compound & space group & system & functional & remark & result \\
\hline
KCaF$_{3}$ & Pnma, No. 62 & interstitial Ca & r2SCAN with HSE06 band edges & further charges may be stable & unpaired-electron count n$_{unp}$ at a net charge of +2 0.00; unpaired-electron count n$_{unp}$ at a net charge of +1 1; unpaired-electron count n$_{unp}$ at a net charge of 0 0.00 \\
Li4UO5 & I4/m & Mg on Li's site & r2SCAN with HSE06 band edges & - & unpaired-electron count n$_{unp}$ at a net charge of +1 0.00; unpaired-electron count n$_{unp}$ at a net charge of 0 1 \\
ordered BaSe$_{0.5}$S$_{0.5}$ & R$\bar{3}$m, No. 166 & S-on-Se antisite defect & r2SCAN+rVV10 with HSE06 band edges & Its formation energy is below zero at every Fermi level, so either the crystal takes up this defect in bulk, or a competing phase that would limit it isn't listed & unpaired-electron count n$_{unp}$ at a net charge of +1 1; unpaired-electron count n$_{unp}$ at a net charge of 0 0.00 \\
cubic Cu$_{3}$N & - & C substituting for N & r2SCAN with HSE06 band edges & - & unpaired-electron count n$_{unp}$ at a net charge of 0 1; unpaired-electron count n$_{unp}$ at a net charge of -1 0.00 \\